crystal; space group; case; theory; remark; result
monoclinic HfO2; P21/c; Ru on Hf's site, in its lowest form at each charge; HSE06; "the supercell may bias an open shell's anisotropy; not checked against measurements"; "lowest principal value of the elastic dipole (positive if it expands the crystal) (charge +1, Fermi level at the valence band top) -13.3 eV; middle principal value of the elastic dipole (positive if it expands the crystal) (charge +1, Fermi level at the valence band top) -3.1 eV; highest principal value of the elastic dipole (positive if it expands the crystal) (charge +1, Fermi level at the valence band top) 3.9 eV"
α-Al2O3; R-3c; vacancy of Al next to a vacancy of O, in its lowest form at each charge; HSEsol; "the supercell may bias an open shell's anisotropy; not checked against measurements"; "lowest principal value of the elastic dipole (positive if it expands the crystal) (charge +1, Fermi level at the valence band top) 1.3 eV; middle principal value of the elastic dipole (positive if it expands the crystal) (charge +1, Fermi level at the valence band top) 6.6 eV; highest principal value of the elastic dipole (positive if it expands the crystal) (charge +1, Fermi level at the valence band top) 13.5 eV"
4H-silicon carbide; -; C vacancy next to a P dopant on a Si site, charge-state-specific ground-state geometry; r2SCAN; not checked against measurements; "lowest principal value of the elastic dipole (positive if it expands the crystal) (charge -1, Fermi level at the valence band top) -22.1 eV; middle principal value of the elastic dipole (positive if it expands the crystal) (charge -1, Fermi level at the valence band top) 3.5 eV; highest principal value of the elastic dipole (positive if it expands the crystal) (charge -1, Fermi level at the valence band top) 9.9 eV"
beta-silicon nitride; -; Rh in an interstitial position, charge-state-specific ground-state geometry; HSE06; not checked against measurements; "lowest principal value of the elastic dipole (positive if it expands the crystal) (charge -1, Fermi level at the valence band top) -0.9 eV; middle principal value of the elastic dipole (positive if it expands the crystal) (charge -1, Fermi level at the valence band top) 0.9 eV; highest principal value of the elastic dipole (positive if it expands the crystal) (charge -1, Fermi level at the valence band top) 13.0 eV"
diamond cubic silicon; -; substitutional Pd impurity, charge-state-specific ground-state geometry; HSE06; the spin is unsure; "lowest principal value of the elastic dipole (positive if it expands the crystal) (charge 0) -6.5 eV; middle principal value of the elastic dipole (positive if it expands the crystal) (charge 0) -6.2 eV; highest principal value of the elastic dipole (positive if it expands the crystal) (charge 0) 8.7 eV"
wurtzite AlN; P63mc; O on N's site next to a vacancy of Al, in its lowest form at each charge; r2SCAN; not checked against measurements; "lowest principal value of the elastic dipole (positive if it expands the crystal) (charge -2, Fermi level at the valence band top) -10.6 eV; middle principal value of the elastic dipole (positive if it expands the crystal) (charge -2, Fermi level at the valence band top) 12.3 eV; highest principal value of the elastic dipole (positive if it expands the crystal) (charge -2, Fermi level at the valence band top) 14.1 eV"
monoclinic IGZO; P2/m, #10; Zn-on-Ga antisite next to a Sn dopant on a Ga site, cations ordered, energetically most favourable configuration at each charge; HSEsol; "the supercell may bias an open shell's anisotropy; not checked against measurements"; "lowest principal value of the elastic dipole (positive if it expands the crystal) (charge +1, Fermi level at the valence band top) 11.8 eV; middle principal value of the elastic dipole (positive if it expands the crystal) (charge +1, Fermi level at the valence band top) 12.7 eV; highest principal value of the elastic dipole (positive if it expands the crystal) (charge +1, Fermi level at the valence band top) 16.1 eV"